Within r2SCAN+rVV10, the reaction Ru(EtCp)2 → Ru(EtCp)* + EtCp* (Ru(EtCp)2 = bis(ethylcyclopentadienyl)ruthenium) at a full inhibitor layer of butanoic acid (bound by nPrCOOH → C4H7O2* + ½ H2; 6.1 per nm²), less one molecule per cell, on clean (111) facet of Cu (1.48 nm² supercell) (remark: not checked against measurements; a surface atom is drawn up, over an unknown barrier; from a constrained structure, not a true saddle; the inhibitors move aside, over an unknown barrier) is found to have a transition-state energy referenced to the reactants at infinite separation of 4.08 eV and an activation energy from the adsorbed state of 4.71 eV.
The reaction N-H* + HfCl4 → N-HfCl3* + HCl at a full inhibitor layer of pinacolborane (bound by HBpin + H* → BC6H12O2* + H2; 1.7 per nm²), less one molecule per cell, on amorphous Si3N4 with 4.3×10¹⁴ cm⁻² NH2 and 4.3×10¹⁴ cm⁻² NH (1.16 nm² supercell) was studied in rev-vdW-DF2//r2SCAN+rVV10 (remark: not checked against measurements; its edge-sharing tetrahedra may be unusually reactive; one patch of a glass that a learned potential made; the slab has a lower form), where its transition-state energy referenced to the reactants at infinite separation equals -0.97 eV, its activation energy from the adsorbed state equals 0.82 eV, its change in transition-state energy due to the inhibitor (inhibited − uninhibited, most favorable site on each) equals 0.09 eV, its energy change of reaction from isolated reactants to adsorbed products equals -1.10 eV and its ΔEr for non-interacting reactants going to non-interacting products equals -0.55 eV.
The reaction Ru(tmm)(CO)3 → Ru(tmm)(CO)2* + CO* (Ru(tmm)(CO)3 = tricarbonyl(trimethylenemethane)ruthenium) at a full inhibitor layer of benzenethiol (bound by PhSH → C6H5S* + ½ H2; 1.9 per nm²) on bare Ru(0001) (1.57 nm² cell) was studied in optB88-vdW//r2SCAN+rVV10 (remark: not checked against measurements; the inhibitors move aside, over an unknown barrier; the top may be a constrained point on the way into the layer), where its transition-state energy referenced to the reactants at infinite separation equals 0.10 eV and its change in transition-state energy due to the inhibitor (inhibited − uninhibited, most favorable site on each) equals 3.25 eV.
Within HSE06-D3(BJ)//r2SCAN+rVV10, the reaction HfCl4 → HfCl3* + Cl* at a full inhibitor layer of aniline (bound by aniline → aniline*; 0.9 per nm²) on amorphous Al2O3 with 7.2 F per nm² (1.11 nm² cell) (remark: not checked against measurements; one patch of a glass that a learned potential made; the slab has a lower form) is found to have a transition-state energy referenced to the reactants at infinite separation of -1.24 eV, an activation energy from the adsorbed state of 0.24 eV and a change in transition-state energy due to the inhibitor (inhibited − uninhibited, most favorable site on each) of 0.20 eV.
The reaction HfCl4 → HfCl3* + Cl* at a full inhibitor layer of 1,2,4-triazole (bound by triazole + OH* → C2H2N3* + H2O; 4.2 per nm²), less one molecule per cell, on amorphous HfO2 with 6.7 OH/nm² (1.19 nm² supercell) was studied in ωB97M-V//r2SCAN+rVV10 (remark: not checked against measurements; an unconfirmed saddle; one patch of a glass that a learned potential made), where its transition-state energy referenced to the reactants at infinite separation equals -0.52 eV, its activation energy from the adsorbed state equals 1.00 eV and its change in transition-state energy due to the inhibitor (inhibited − uninhibited, most favorable site on each) equals 2.02 eV.
The reaction Ta(NtBu)(NMe2)3 → C10H26N4Ta* + H* (by C-H scission; Ta(NtBu)(NMe2)3 = (tert-butylimido)tris(dimethylamido)tantalum) at a full inhibitor layer of aniline (bound by aniline → C6H6N* + ½ H2; 2.7 per nm²) on bare W(110) (1.48 nm² cell) was studied in rev-vdW-DF2//r2SCAN+rVV10 (remark: not checked against measurements; an unconfirmed saddle; the inhibitors move aside, over an unknown barrier), where its transition-state energy referenced to the reactants at infinite separation equals 0.40 eV, its activation energy from the adsorbed state equals 1.24 eV and its change in transition-state energy due to the inhibitor (inhibited − uninhibited, most favorable site on each) equals 3.78 eV.
The reaction O-H* + Hf(NMe2)4 → O-Hf(NMe2)3* + HNMe2 (Hf(NMe2)4 = tetrakis(dimethylamido)hafnium) at a full inhibitor layer of ethanol (bound by EtOH + OH* → C2H5O* + H2O; 5.7 per nm²), less one molecule per cell, on wurtzite CoO(0001) with 5.7 bridging OH per nm² (a model of cobalt's native oxide) (1.40 nm² cell) was studied in r2SCAN+rVV10 (remark: not checked against measurements), where its transition-state energy referenced to the reactants at infinite separation equals 0.82 eV, its activation energy from the adsorbed state equals 1.49 eV, its energy change of reaction from isolated reactants to adsorbed products equals -0.12 eV and its ΔEr for non-interacting reactants going to non-interacting products equals -0.08 eV.
The reaction [C6H13S]* + Mo(CO)6 → [C6H13S]Mo(CO)5* + CO at a full inhibitor layer of hexanethiol (bound by HexSH → C6H13S* + ½ H2; 5.6 per nm²) on bare TiN(100) (1.78 nm² cell) was studied in optB88-vdW//r2SCAN+rVV10 (remark: not checked against measurements; from a constrained structure, not a true saddle), where its transition-state energy referenced to the reactants at infinite separation equals 5.61 eV.
The reaction O-H* + MoO2Cl2 → O-MoOCl2(OH)* on Si0.5Ge0.5(100) surface in which each Si–Ge dimer has OH on Si and H on Ge, with the OH alternating between the two sides of the row (1.22 nm² supercell) was studied in rev-vdW-DF2//r2SCAN+rVV10 (remark: r2SCAN+rVV10 missed its lab check on barriers; one random arrangement of the alloy), where its transition-state energy referenced to the reactants at infinite separation equals 0.10 eV.
The reaction [C8H18O3P]* + Mo(CO)6 → [C8H18O3P]Mo(CO)5* + CO at a full inhibitor layer of octylphosphonic acid (bound by OctPO3H2 + OH* → PC8H18O3* + H2O; 4.1 per nm²), less one molecule per cell, on amorphous SiO2 with 4.1 OH per nm² (1.45 nm² cell) was studied in optB88-vdW//r2SCAN+rVV10 (remark: not checked against measurements; an unconfirmed saddle; one patch of a glass that a learned potential made; the reference layer relaxed to a lower form; the slab has a lower form), where its transition-state energy referenced to the reactants at infinite separation equals 1.31 eV and its activation energy from the adsorbed state equals 2.01 eV.
The reaction MoF6 → MoF5* + F* on Mo(110), with half a layer of O in threefold hollows (2×1) (1.12 nm² cell) was studied in optB88-vdW//r2SCAN+rVV10 (remark: r2SCAN+rVV10 missed its lab check on barriers; from a constrained structure, not a true saddle; its electronic state is in doubt), where its transition-state energy referenced to the reactants at infinite separation equals -1.19 eV.
Within r2SCAN+rVV10, the reaction Ru(EtCp)(NC4H4) → Ru(EtCp)* + NC4H4* (Ru(EtCp)(NC4H4) = (ethylcyclopentadienyl)(pyrrolyl)ruthenium) on clean distorted cubic-phase TaN(100) (1.54 nm² supercell) (remark: this method missed its lab check on barriers; a higher saddle may lie on the way; a structure isn't fully relaxed; the ideal slab's distortion is peculiar to this cell) is found to have a transition-state energy referenced to the reactants at infinite separation of -2.98 eV.
Within r2SCAN+rVV10, the reaction [C4H9S]* + Ru(tmm)(CO)3 → [C4H9S]Ru(tmm)(CO)2* + CO (Ru(tmm)(CO)3 = tricarbonyl(trimethylenemethane)ruthenium) at a full inhibitor layer of butanethiol (bound by BuSH → C4H9S* + H*; 4.4 per nm²), less one molecule per cell, on NiSi(010) (bare, space group Pnma, shortest axis b) (1.13 nm² supercell) (remark: not checked against measurements; a spectator ligand has slipped on or left its metal; from a constrained structure, not a true saddle; the products lie above the transition state; the reference layer relaxed to a lower form; the slab has a lower form) is found to have a transition-state energy referenced to the reactants at infinite separation of 2.19 eV.
Within r2SCAN+rVV10, the reaction O-H* + MoO2Cl2 → O-MoO2Cl* + HCl at a full inhibitor layer of bis(dimethylamino)dimethylsilane (bound by SiMe2(NMe2)2 + H* → SiC4H12N* + C2H7N; 2.0 per nm²), less one molecule per cell, on amorphous MoO3 with 4.1 OH/nm² (model of the native oxide on Mo) (1.46 nm² supercell) (remark: not checked against measurements; one patch of a glass that a learned potential made) is found to have a transition-state energy referenced to the reactants at infinite separation of -0.27 eV, an activation energy from the adsorbed state of 0.49 eV, a change in transition-state energy due to the inhibitor (inhibited − uninhibited, most favorable site on each) of -0.29 eV, an energy change of reaction from isolated reactants to adsorbed products of -0.64 eV and a ΔEr for non-interacting reactants going to non-interacting products of -0.35 eV.
Within optB88-vdW//r2SCAN+rVV10, the reaction [C4H9S]* + Hf(NMe2)4 → NMe2* + [C4H9S]Hf(NMe2)3 (Hf(NMe2)4 = tetrakis(dimethylamido)hafnium) at a full inhibitor layer of butanethiol (bound by BuSH → C4H9S* + H*; 2.5 per nm²) on TiC (100), bare (1.21 nm² supercell) (remark: not checked against measurements; from a constrained structure, not a true saddle; the true top may be higher) is found to have a transition-state energy referenced to the reactants at infinite separation of 0.10 eV and an activation energy from the adsorbed state of 1.30 eV.
Within optB88-vdW//r2SCAN+rVV10, the reaction O-H* + HfCl4 → O-HfCl3* + HCl at a full inhibitor layer of aniline (bound by aniline + OH* → C6H6N* + H2O; 4.9 per nm²), less one molecule per cell, on hydroxylated wurtzite ZnO(0001) (5.6 bridging OH/nm²) (1.44 nm² supercell) (remark: not checked against measurements; from a constrained structure, not a true saddle; the polar slab has an unscreened field; the reference layer relaxed to a lower form; the true top may be higher) is found to have a transition-state energy referenced to the reactants at infinite separation of 0.74 eV, an activation energy from the adsorbed state of 1.46 eV and a change in transition-state energy due to the inhibitor (inhibited − uninhibited, most favorable site on each) of 3.34 eV.
Within ωB97M-V//r2SCAN+rVV10, the reaction O-H* + HfCl4 → O-HfCl3* + HCl at a full inhibitor layer of (dimethylamino)trimethylsilane (bound by SiMe3(NMe2) + H* → SiC3H9* + C2H7N; 3.4 per nm²), less one molecule per cell, on dimerized Si(100)-(2×1) slab bearing one OH per dimer along one side of the row and one H per dimer along the other (1.18 nm² supercell) (remark: not checked against measurements; from a constrained structure, not a true saddle) is found to have a transition-state energy referenced to the reactants at infinite separation of -0.06 eV, an activation energy from the adsorbed state of 1.15 eV and a change in transition-state energy due to the inhibitor (inhibited − uninhibited, most favorable site on each) of 0.58 eV.